NbW2Mo2 [I4mm]
functional: PET-MAD-S 1.6 (machine-learned potential)
K0: 196 GPa

Ge4Te3Se [R3m]
functional: PET-OMAD-S (machine-learned potential)
K0: 40 GPa

TaTiAl8 [P2/m]
functional: PET-OMAD-S (machine-learned potential)
K0: 97 GPa

TiWN [Cm]
functional: PET-MAD-S 1.6 (machine-learned potential)
K0: 259 GPa

AlBSbP [I212121]
functional: MACE-MPA-0 (machine-learned potential)
K0: 79 GPa

Mo3SeS5 [Cm]
functional: MACE-MPA-0+D3(BJ) (machine-learned potential)
K0: 75 GPa

Hf4TiC5 [C2/m]
functional: PET-MAD-S 1.6 (machine-learned potential)
K0: 221 GPa

SrPbF4 [R-3m]
functional: DFT (PBEsol)
K0: 75 GPa

Sc2AlIn3N6 [P1]
functional: MACE-MPA-0 (machine-learned potential)
K0: 123 GPa

In6Te4SeS [Cm]
functional: SevenNet-l3i5+D3(BJ) (machine-learned potential)
K0: 25 GPa

Co2Cu3 [Immm]
functional: PET-OMat-S (machine-learned potential)
K0: 161 GPa

Hf3ZrAl4N8 [P-3m1]
functional: PET-OMat-S (machine-learned potential)
K0: 234 GPa

InGa3AlP5 [R3m]
functional: DFT (PBEsol)
K0: 80 GPa

TiSiN2O [Cc]
functional: DFT (PBE)
K0: 112 GPa

SnGe2Si9 [Cm]
functional: GFN1-xTB (tight binding)
K0: 82 GPa

CoIrGa6 [Pmn21]
functional: MACE-MPA-0 (machine-learned potential)
K0: 106 GPa

Tc3Ni [Pm-3m]
functional: DFT (PBEsol)
K0: 312 GPa

AgGaTe2 [I-42d]
functional: DFT (r2SCAN)
K0: 47 GPa
experiment: bulk modulus 35.7 GPa (chalcopyrite)

In5GaSb5As [Cm]
functional: SevenNet-l3i5+D3(BJ) (machine-learned potential)
K0: 43 GPa

Sr3Zr2RuO9 [P-3m1]
functional: DFT (r2SCAN)
K0: 175 GPa

TiNbO4 [Pc]
functional: PET-OMat-S (machine-learned potential)
K0: 197 GPa

SnGe5N8 [Pm]
functional: DFT (PBEsol)
K0: 144 GPa

TaNbRu2 [P4/mmm]
functional: DFT (PBEsol)
K0: 255 GPa

W5Mo2 [C2/m]
functional: PET-OMat-S (machine-learned potential)
K0: 281 GPa

SbAsI6 [R3]
functional: DFT-LDA
K0: 15 GPa

Zr2PbSi [Pmn21]
functional: MACE-MPA-0 (machine-learned potential)
K0: 83 GPa

ZrMoN2 [P-6m2]
functional: PET-OMAD-S (machine-learned potential)
K0: 282 GPa

ZnSiCS [R3m]
functional: PET-OMat-S (machine-learned potential)
K0: 125 GPa

In2GaSb3 [Imm2]
functional: PET-OMat-S (machine-learned potential)
K0: 38 GPa

Th8CdCu3 [P422]
functional: DFT (PBEsol)
K0: 80 GPa

Li3PSeS3 [Cm]
functional: PET-OMat-S+D3(BJ) (machine-learned potential)
K0: 37 GPa

Nb8As5P3 [P1]
functional: PET-OMAD-S (machine-learned potential)
K0: 165 GPa